Computed values

Calculations on Hf2MnLi2Se6 in C2/m with DFT-r2SCAN yield a conduction-band effective mass along b of 0.49 m0, an electron effective mass m* along a direction tilted 16° from the reciprocal axis a* of 0.64 m0 and an electron m* at 16° relative to the c axis of 1.4 m0.